## Sr3Pt (P6322)
PBEsol results
shear modulus (VRH average): 12.39 GPa
isotropic Young's modulus in the Voigt–Reuss–Hill (VRH) scheme: 31.29 GPa
elastic modulus C11: 36.11 GPa
elastic modulus C12: 13.63 GPa
elastic modulus C13: 14.31 GPa
elastic modulus C33: 41.42 GPa

## HfZr2CN2 (#139)
PET-OMAD-S (machine-learned potential) results
shear modulus (VRH average): 147.4 GPa
isotropic Young's modulus in the Voigt–Reuss–Hill (VRH) scheme: 366.3 GPa
elastic modulus C11: 429.1 GPa
elastic modulus C12: 191.3 GPa
elastic modulus C13: 97.59 GPa
elastic modulus C33: 502.3 GPa

## Ni8Al (#139)
EAM (force field) results
shear modulus (VRH average): 75.57 GPa
isotropic Young's modulus in the Voigt–Reuss–Hill (VRH) scheme: 198.4 GPa
elastic modulus C11: 314.0 GPa
elastic modulus C12: 62.33 GPa
elastic modulus C13: 153.9 GPa
elastic modulus C33: 223.3 GPa

## Hf2AsP (P63/mmc)
PET-MAD-S 1.6 (machine-learned potential) results
shear modulus (VRH average): 81.34 GPa
isotropic Young's modulus in the Voigt–Reuss–Hill (VRH) scheme: 204.3 GPa
elastic modulus C11: 214.2 GPa
elastic modulus C12: 86.71 GPa
elastic modulus C13: 107.9 GPa
elastic modulus C33: 223.8 GPa

## YSc4Al3N8 (R3m)
PBEsol results
shear modulus (VRH average): 146.7 GPa
isotropic Young's modulus in the Voigt–Reuss–Hill (VRH) scheme: 359.1 GPa
elastic modulus C11: 418.6 GPa
elastic modulus C12: 128.2 GPa
elastic modulus C13: 95.53 GPa

## Au13Cu2 (#2)
MACE-MPA-0 (machine-learned potential) results
shear modulus (VRH average): 20.47 GPa
isotropic Young's modulus in the Voigt–Reuss–Hill (VRH) scheme: 58.46 GPa
ν (Hill average): 0.428
longitudinal wave speed c_L in a polycrystal: 3.077 km s⁻¹
transverse acoustic velocity v_T in polycrystalline form: 1.094 km s⁻¹
θ_D from the mean sound velocity: 142.8 K

## PtAuCuIn (#119)
PET-OMat-S (machine-learned potential) results
shear modulus (VRH average): 30.29 GPa
isotropic Young's modulus in the Voigt–Reuss–Hill (VRH) scheme: 84.83 GPa
elastic modulus C11: 163.9 GPa
elastic modulus C12: 132.8 GPa
elastic modulus C13: 126.0 GPa
elastic modulus C33: 176.0 GPa

## CaLaO4 (#8)
MACE-MPA-0 (machine-learned potential) results
shear modulus (VRH average): 24.48 GPa
isotropic Young's modulus in the Voigt–Reuss–Hill (VRH) scheme: 66.08 GPa
ν (Hill average): 0.349
longitudinal wave speed c_L in a polycrystal: 4.962 km s⁻¹
transverse acoustic velocity v_T in polycrystalline form: 2.387 km s⁻¹
θ_D from the mean sound velocity: 319.4 K

## Ru4IrRh3Co2 (#5)
PET-OMat-S (machine-learned potential) results
shear modulus (VRH average): 155.1 GPa
isotropic Young's modulus in the Voigt–Reuss–Hill (VRH) scheme: 386.5 GPa
max. Γ phonon freq. (computed cell): 229.8 1/cm
mixing energy relative to Ru2Rh2Co and Ru2Ir2Co in the Immm structure: -3.581 meV atom⁻¹
ν (Hill average): 0.246
longitudinal wave speed c_L in a polycrystal: 6.012 km s⁻¹

## TiIrCoAl (#99)
MACE-MPA-0 (machine-learned potential) results
shear modulus (VRH average): 80.41 GPa
isotropic Young's modulus in the Voigt–Reuss–Hill (VRH) scheme: 213.7 GPa
elastic modulus C11: 268.5 GPa
elastic modulus C12: 188.3 GPa
elastic modulus C13: 165.1 GPa
elastic modulus C33: 299.0 GPa

## Ta4Nb4HfTiC10 (#10)
MACE-MPA-0 (machine-learned potential) results
shear modulus (VRH average): 200.5 GPa
isotropic Young's modulus in the Voigt–Reuss–Hill (VRH) scheme: 501.7 GPa
max. Γ phonon freq. (computed cell): 695.1 1/cm
mixing energy relative to Ta2Nb2TiC5 and Ta2Nb2HfC5 in the R-3m structure: 0.794 meV atom⁻¹
ν (Hill average): 0.251
longitudinal wave speed c_L in a polycrystal: 7.547 km s⁻¹

## Ti3MoCo2Si3 (#38)
SevenNet-l3i5 (machine-learned potential) results
shear modulus (VRH average): 57.13 GPa
isotropic Young's modulus in the Voigt–Reuss–Hill (VRH) scheme: 155.2 GPa
ν (Hill average): 0.358
longitudinal wave speed c_L in a polycrystal: 6.590 km s⁻¹
transverse acoustic velocity v_T in polycrystalline form: 3.099 km s⁻¹
θ_D from the mean sound velocity: 434.0 K

## PdCuAsO (#129)
MACE-MPA-0 (machine-learned potential) results
shear modulus (VRH average): 14.03 GPa
isotropic Young's modulus in the Voigt–Reuss–Hill (VRH) scheme: 38.69 GPa
elastic modulus C11: 113.4 GPa
elastic modulus C12: 79.83 GPa
elastic modulus C13: 33.47 GPa
elastic modulus C33: 45.90 GPa

## MgZnGa2Al2O8 (#44)
SevenNet-0 (machine-learned potential) results
shear modulus (VRH average): 76.39 GPa
isotropic Young's modulus in the Voigt–Reuss–Hill (VRH) scheme: 199.7 GPa
max. Γ phonon freq. (computed cell): 694.3 1/cm
ν (Hill average): 0.307
longitudinal wave speed c_L in a polycrystal: 7.593 km s⁻¹
transverse acoustic velocity v_T in polycrystalline form: 4.008 km s⁻¹

## SrYAgSSe2 (#63)
PET-OMat-S+D3(BJ) (machine-learned potential) results
shear modulus (VRH average): 31.10 GPa
isotropic Young's modulus in the Voigt–Reuss–Hill (VRH) scheme: 78.51 GPa
ν (Hill average): 0.262
longitudinal wave speed c_L in a polycrystal: 4.168 km s⁻¹
transverse acoustic velocity v_T in polycrystalline form: 2.366 km s⁻¹
θ_D from the mean sound velocity: 272.9 K

## Mo2IrNiGe2 (#115)
MACE-MPA-0 (machine-learned potential) results
remark: doubtful: the cell is unstable against strain in DFT
shear modulus (VRH average): 27.92 GPa
isotropic Young's modulus in the Voigt–Reuss–Hill (VRH) scheme: 80.16 GPa
elastic modulus C11: 225.4 GPa
elastic modulus C12: 223.5 GPa
elastic modulus C13: 178.5 GPa
elastic modulus C33: 255.4 GPa

## Zn2SnAs3 (#9)
PET-MAD-S 1.6 (machine-learned potential) results
shear modulus (VRH average): 20.33 GPa
isotropic Young's modulus in the Voigt–Reuss–Hill (VRH) scheme: 54.71 GPa
ν (Hill average): 0.345
longitudinal wave speed c_L in a polycrystal: 3.975 km s⁻¹
transverse acoustic velocity v_T in polycrystalline form: 1.932 km s⁻¹
θ_D from the mean sound velocity: 223.8 K

## Ba3Be3As2PH3 (#146)
r2SCAN results
shear modulus (VRH average): 43.78 GPa
isotropic Young's modulus in the Voigt–Reuss–Hill (VRH) scheme: 105.1 GPa
mixing energy relative to BaBePH and BaBeAsH in the P3m1 structure: -0.214 meV atom⁻¹
ν (Hill average): 0.201
longitudinal wave speed c_L in a polycrystal: 4.961 km s⁻¹
transverse acoustic velocity v_T in polycrystalline form: 3.036 km s⁻¹

## CuIn2AsTe2 (#119)
PET-OMat-S (machine-learned potential) results
shear modulus (VRH average): 20.45 GPa
isotropic Young's modulus in the Voigt–Reuss–Hill (VRH) scheme: 53.29 GPa
elastic modulus C11: 77.46 GPa
elastic modulus C12: 23.25 GPa
elastic modulus C13: 35.88 GPa
elastic modulus C33: 60.83 GPa

## Al2Ga2NPAs2 (#5)
r2SCAN results
shear modulus (VRH average): 58.59 GPa
isotropic Young's modulus in the Voigt–Reuss–Hill (VRH) scheme: 146.5 GPa
mixing energy relative to Ga4NPAs2 and Al4NPAs2 in the I-42m structure: -2.211 meV atom⁻¹
ν (Hill average): 0.250
theoretical Vickers hardness (H_v, empirical model): 8.847 GPa
longitudinal wave speed c_L in a polycrystal: 6.369 km s⁻¹

## ScPt5Zn4 (#123)
PET-OMat-S (machine-learned potential) results
shear modulus (VRH average): 58.44 GPa
isotropic Young's modulus in the Voigt–Reuss–Hill (VRH) scheme: 156.7 GPa
elastic modulus C11: 238.4 GPa
elastic modulus C12: 109.2 GPa
elastic modulus C13: 145.1 GPa
elastic modulus C33: 200.4 GPa

## Ca2PtAu (P21/m)
SevenNet-l3i5 (machine-learned potential) results
shear modulus (VRH average): 20.58 GPa
isotropic Young's modulus in the Voigt–Reuss–Hill (VRH) scheme: 54.87 GPa
ν (Hill average): 0.333
longitudinal wave speed c_L in a polycrystal: 3.201 km s⁻¹
transverse acoustic velocity v_T in polycrystalline form: 1.601 km s⁻¹
θ_D from the mean sound velocity: 184.3 K

## V4MoMn5 (P4/mmm)
PET-OMat-S (machine-learned potential) results
shear modulus (VRH average): 106.7 GPa
isotropic Young's modulus in the Voigt–Reuss–Hill (VRH) scheme: 275.7 GPa
elastic modulus C11: 401.3 GPa
elastic modulus C12: 108.0 GPa
elastic modulus C13: 141.8 GPa
elastic modulus C33: 402.4 GPa

## CrMn2Co (#123)
MACE-MPA-0 (machine-learned potential) results
shear modulus (VRH average): 91.59 GPa
isotropic Young's modulus in the Voigt–Reuss–Hill (VRH) scheme: 227.7 GPa
elastic modulus C11: 237.9 GPa
elastic modulus C12: 108.2 GPa
elastic modulus C13: 103.7 GPa
elastic modulus C33: 222.0 GPa